Simulation summary

Q: What does SCAN+rVV10 give for Ga2At3 (I41/amd) (remark: doubtful)?
A: The D(E) averaged from about 0.2 eV below to about 0.2 eV above EF is 0.123 states/eV per atom.

Task: estimate the PBEsol result for Al1 Ca1 N3 Sr2 (P4/mmm).
Answer: D(E) averaged from about 0.2 eV below to about 0.2 eV above EF 0.167 states/eV per atom

Task: estimate the revTPSS result for Al3 Mn1 Rh2 (P4/mmm) (+1.5% (001) biaxial strain).
Answer: D(E) averaged from about 0.2 eV below to about 0.2 eV above EF 0.361 states/eV per atom, near-EF spin polarization 12.50 % and highest spin magnetic moment among all atomic sites 2.429 μB

Task: estimate the HISS result for Co3Si (P63/mmc) (+2.4% uniaxial strain along [0001], other dimensions held).
Answer: D(E) averaged from about 0.2 eV below to about 0.2 eV above EF 0.449 states/eV per atom, total energy per atom referenced to zero strain 9.655 meV per atom and uniaxial stress (+ tensile, − compressive) 12.93 GPa

Task: estimate the HSE06 result for Rb2NaCaF6 (Fm-3m) (remark: doubtful: a missing or small moment may come from starting with too little spin, or none).
Answer: D(E) averaged from about 0.2 eV below to about 0.2 eV above EF 1.344 states/eV per atom

Task: estimate the r²SCAN+SOC result for Ga2 Mg1 Sr1 Zn1 (I-4m2) (ε_biax = +1.5% in the (110) plane, all other strains zero).
Answer: D(E) averaged from about 0.2 eV below to about 0.2 eV above EF 0.413 states/eV per atom, total energy per atom referenced to zero strain 3.639 meV per atom and mean in-plane normal stress in the tension-positive convention 1.710 GPa

Task: estimate the LDA result for Mo1 S3 (Imma) (+2% (001) biaxial strain).
Answer: D(E) averaged from about 0.2 eV below to about 0.2 eV above EF 0.681 states/eV per atom

Q: What does LDA give for Ga4 N3 Sb1 (P3m1)?
A: The D(E) averaged from about 0.2 eV below to about 0.2 eV above EF is 0.134 states/eV per atom.

Q: What does r2SCAN give for Ga2AsSb (P4/nmm) (on the lattice of In2AsSb)?
A: The D(E) averaged from about 0.2 eV below to about 0.2 eV above EF is 0.382 states/eV per atom.

Task: estimate the optPBE-vdW result for Al1 Ga3 P2 Sb2 (P3m1) (-1% axial strain in the [11-20] direction).
Answer: D(E) averaged from about 0.2 eV below to about 0.2 eV above EF 0.052 states/eV per atom, total energy per atom referenced to zero strain 0.710 meV per atom and uniaxial stress (+ tensile, − compressive) -0.851 GPa

Q: What does HSE06 give for CdSnSe2 (P4/mmm)?
A: The D(E) averaged from about 0.2 eV below to about 0.2 eV above EF is 0.137 states/eV per atom.

Task: estimate the HSE06 result for IrRh2 (I4/mmm).
Answer: D(E) averaged from about 0.2 eV below to about 0.2 eV above EF 0.816 states/eV per atom and ⟨vF⟩ 7.064 10⁵ m/s

Task: estimate the LDA result for Cu1 La1 Ni1 Zn1 (R3m) (in the YNiCuZn lattice).
Answer: D(E) averaged from about 0.2 eV below to about 0.2 eV above EF 0.627 states/eV per atom and ⟨vF⟩ 4.234 10⁵ m/s

Task: estimate the HSE06 result for Co2 Ga3 Ti3 (P-62m).
Answer: D(E) averaged from about 0.2 eV below to about 0.2 eV above EF 0.190 states/eV per atom, Hill shear modulus 94.42 GPa, Hill-averaged Young's modulus 236.0 GPa, elastic stiffness constant C11 273.8 GPa, elastic stiffness constant C12 117.4 GPa and elastic stiffness constant C13 87.18 GPa

Task: estimate the r2SCAN result for layered LiMoO2 (R-3m) (at 6 GPa).
Answer: D(E) averaged from about 0.2 eV below to about 0.2 eV above EF 0.230 states/eV per atom and ⟨vF⟩ 6.884 10⁵ m/s

Task: estimate the HSE06 result for Si2 Ti1 V2 Zr1 (P4mm) (in the ZrTiTa2Si2 lattice).
Answer: D(E) averaged from about 0.2 eV below to about 0.2 eV above EF 0.422 states/eV per atom

Task: estimate the LDA result for Al4 As2 N1 P1 (P-42m).
Answer: D(E) averaged from about 0.2 eV below to about 0.2 eV above EF 0.037 states/eV per atom

Q: What does HSE12s give for Al1 Au1 Ir1 Zr1 (F-43m)?
A: The D(E) averaged from about 0.2 eV below to about 0.2 eV above EF is 0.465 states/eV per atom and the ⟨vF⟩ is 5.769 10⁵ m/s.

Task: estimate the PBEsol+D3(BJ) result for Ag3 Ca2 Ga1 (Cm).
Answer: D(E) averaged from about 0.2 eV below to about 0.2 eV above EF 0.550 states/eV per atom

Q: What does PBEsol give for Mg1 Mn4 Se2 Te3 (I-4m2)?
A: The D(E) averaged from about 0.2 eV below to about 0.2 eV above EF is 0.388 states/eV per atom, the near-EF spin polarization is -62.54 % and the highest spin magnetic moment among all atomic sites is 4.390 μB.

Task: estimate the PBEsol result for Pb1 Sn1 (R-3m).
Answer: D(E) averaged from about 0.2 eV below to about 0.2 eV above EF 0.189 states/eV per atom

Task: estimate the HSE06 result for In6 Pt1 (P4/mmm) (remark: doubtful).
Answer: D(E) averaged from about 0.2 eV below to about 0.2 eV above EF 0.411 states/eV per atom

Task: estimate the TPSS result for Ge1 Mo1 O2 (C2/m) (-2% (010) biaxial strain).
Answer: D(E) averaged from about 0.2 eV below to about 0.2 eV above EF 0.337 states/eV per atom and ⟨vF⟩ 6.225 10⁵ m/s

Q: What does HSE12s give for Ge3 Ti2 Zn1 (Amm2) (+1% (100) biaxial strain)?
A: The D(E) averaged from about 0.2 eV below to about 0.2 eV above EF is 0.384 states/eV per atom, the total energy per atom referenced to zero strain is 2.115 meV per atom and the mean in-plane normal stress in the tension-positive convention is 2.124 GPa.